| Crystal | Symmetry | System | Theory | Result |
|---|---|---|---|---|
| Hf$_2$Al$_3$ | Fdd2, no. 43 | - | r2SCAN meta-GGA | average DOS within approximately ±0.2 eV of the Fermi level 0.466 states/eV per atom |
| NiAs-type SnCu | P6$_3$/mmc, no. 194 | - | PBE+D3(BJ) | average DOS within approximately ±0.2 eV of the Fermi level 0.315 states/eV per atom; mean magnitude of the group velocity on the Fermi surface 11.71 10⁵ m/s |
| ε-Ag$_3$Sn(100) | Pmmn, no. 59 | 4.8 Å thick | DFT (PBEsol) | mean nearest-neighbour (NN) spacing 2.914 Å; film thickness (nucleus to nucleus) 2.540 Å; shortest interatomic distance 2.905 Å |
| SnZrS$_4$ | P3m1, no. 156 | As$_{\mathrm{S}}$ (site 7 of 8), 12.5% As substitution | PBE+D3(BJ) | calculated energy separation between the highest filled and lowest empty states 0.000 eV |